Simulation summary

r2SCAN gives SrSiO3 [Pm-3m] (-0.5% biaxial strain in the (001) plane) a calculated minimum direct band gap of 4.478 eV. GW (G0W0 from PBEsol) predicts that MgMoN2 [P63/mmc] (-1.5% biaxial strain in the (0001) plane) has a calculated minimum direct band gap of 2.307 eV. r2SCAN predicts that tetragonal Ca2Sr2Sb2Se [I4/mmm, No. 139] (1 GPa) has a calculated minimum direct band gap of 1.412 eV. HSE06 predicts that SrZrF6 [Fm-3m] has a calculated minimum direct band gap of 9.323 eV. HSE06 gives monoclinic SnPdTeSe3 [P2_1, No. 4] ([010] axis strained uniaxially by +2%) a calculated minimum direct band gap of 0.886 eV. HSE06 gives delafossite CuAlO2 [R-3m] (+2% uniaxial strain along [0001]) a calculated minimum direct band gap of 4.021 eV, a strain energy of 6.244 meV per atom and a σ_uniaxial (tensile > 0) of 10.58 GPa. HSE12 predicts that orthorhombic AgKO2 [Pmmm, No. 47] (under biaxial strain of -3% in the (001) plane) has a calculated minimum direct band gap of 3.445 eV. HSEsol predicts that trigonal Zn2RbCsSbP [P-3m1, No. 164] has a calculated minimum direct band gap of 0.427 eV.